First-principles data

Crystal	Space group	Case	Theory	Remark	Result
LaAlO3	I4/mcm	(100) surface, 8.1 Å film	DFT-PBE	-	electron affinity 2.38 eV
Ti₂SnSiO₈	#119	-	DFT-PBE	-	formation energy -2.34 eV per atom
Cd₂SSe	#115	neutral sulfur-on-selenium antisite defect (S_Se), under +3% of biaxial strain in the (001) plane, 32-atom cell	DFT-PBEsol	-	mean outward shift of the defect site's first shell of neighbours -0.086 Å; largest shift of a host atom 0.086 Å
Co₂NiSi₆	#164	arsenic-for-silicon substitution (As_Si) (next to 1 Co and 3 Ni), 4.17% As	DFT-r2SCAN	-	density of states within about 0.4 eV of the Fermi level 0.220 states/eV per atom
TiVMnCo	#99	-	DFT-PBE	-	magnetic moment 0.22 μB per atom
In₆As₃Sb₂P	#157	-	DFT-PBEsol	-	formation energy -0.14 eV per atom
PtNi₂	#71	-	SevenNet-l3i5 (machine-learned potential)	-	formation energy -0.08 eV per atom
yttrium nickel borocarbide (YNi₂B₂C)	#69	-	DFT-r2SCAN	-	density of states within about 0.4 eV of the Fermi level 0.411 states/eV per atom
Bi2InSbTe6	Pm	sheet, 1 layer	PBE+D3(BJ)	doubtful	electron affinity 4.71 eV
Al₂InGaO₆	#146	neutral oxygen monovacancy (V_O) (3-fold site), 40-atom cell	DFT-r2SCAN	-	mean outward shift of the defect site's first shell of neighbours -0.051 Å; largest shift of a host atom 0.390 Å
bismuth-I	-	substitutional lead atom (Pb_Bi), 6.25% Pb	DFT-PBE	doubtful	density of states within about 0.4 eV of the Fermi level 0.308 states/eV per atom
GeSi3	R3m	(11-20) surface, 5.9 Å film, hydrogen-capped	HSE06@PBE	-	ionization energy 5.20 eV